First-principles data

Crystal	Space group	Case	Theory	Remark	Result
siloxane-bridged α-quartz SiO2(0001), bare	-	Cl atom (in Cl3Hf; bonded to Hf; Cl-Hf 2.30 Å; one of 2 alike) of the adsorbed product of the step HfCl4 → HfCl3* + Cl*, surface concentration Γ = 0.70 nm⁻²	PBEsol ΔSCF on r²SCAN+rVV10 geometries	its lab check passed, but had no case like this; the product may have lower forms	EB(Cl 2p3/2) (adsorbate-free surface E_vac = 0, calibrated to one experimental line) 204.58 eV
monoclinic HfO2 (-111) surface after fluorination (18.3 × 10¹⁴ F atoms/cm²)	-	C atom (bonded to 3 H and N; C-N 1.49 Å) of intact adsorbed Ta(NMe2)5, surface concentration Γ = 0.76 nm⁻²	r²SCAN ΔSCF on r²SCAN+rVV10 geometries	not checked against measurements; the surface is metastable, as it has a lower form; a bond of the surface opens	C 1s binding energy shift with respect to C bonded to 3 H and N in gaseous pentakis(dimethylamido)tantalum 1.43 eV; initial-state part of the C 1s shift (relative to C bonded to 3 H and N in gaseous Ta(NMe2)5) 2.37 eV; final-state (screening) part of the C 1s shift (relative to C bonded to 3 H and N in gaseous Ta(NMe2)5) -0.94 eV
fluorinated (-111) facet of m-HfO2 carrying 18.3 F per square nanometre	-	reaction Hf* + 4 F* + 2 Hacnac(g) → Hf vacancy + HfF2(acnac)2(g) + 2 HF(g) (acnac = 4-iminopent-2-en-2-olate) at a top Hf atom (originally bonded to 6 F; already out on the surface, 6.3 Å from its lattice site), restructured surface, 1.31 nm² supercell	rev-vdW-DF2//r²SCAN+rVV10	r2SCAN+rVV10 missed its lab check on which materials etch; the surface has many rebuilt forms, and lower ones may exist; the surface is metastable, as it has a lower form	overall reaction energy per atom removed 1.96 eV
magnesium diffusion along the (10-11)[1-210] symmetric tilt grain boundary in hexagonal close-packed ruthenium	-	-	r²SCAN	this method missed its lab check	total activation energy for diffusion along [1-210] 3.57 eV; total activation energy for diffusion along [10-1-2] 4.19 eV; change in diffusion activation energy from bulk to boundary (direction of lowest activation energy) -1.33 eV; Qgb,min − Q_bulk + E_seg -1.63 eV
3C-silicon carbide	F-43m	Pt(Si) defect, 3C polytype, charge -1, spin 3/2, about Td symmetry, nucleus: C with 4 Si at 1.88 to 1.89 Å, 5.66 Å from the atom with the most spin, mean of 4 alike	PBEsol on HSE06 geometries	-	carbon-13 contact hyperfine coupling 2.66 MHz; anisotropic ¹³C HFC A_aniso (A∥ = A_iso + 2A_aniso) 0.05 MHz; atomic spin population (Voronoi partitioning) 0.003 electrons
rhodium silicide (RhSi)	Pnma	freestanding (001) thin film (t = 1.91 nm), 24 atomic planes, Si termination top and bottom, bulk-truncated d12(Si–Rh) = 0.93 Å, 300 K, I ∥ [100]	PBEsol on rescaled r²SCAN geometries	not checked against measurements	G_ball/W 2.84 G₀/nm; Sharvin conductance per unit area 0.116 ×10¹⁵ S/m²; ratio of ballistic conductance per cross-sectional area to that of the bulk 0.968; σ/σ_bulk (same constant τ) 0.886
a-Al2O3 with 7.2 OH/nm²	-	etch step *Al + *OH + HI(g) → *Al-I + H2O(g) (HI turning OH into H2O), lateral cell area of 1.11 nm²	RPBE//r²SCAN+rVV10	not checked against measurements; a better way to the gas may need less; a higher saddle may lie on the way; a lower path may exist; one patch of a glass that a learned potential made; other bonds change too; the saddle covers only a later part of the step; the surface is metastable, as it has a lower form	overall energy barrier, desorption included (largest energy rise from any state to any later state) 0.11 eV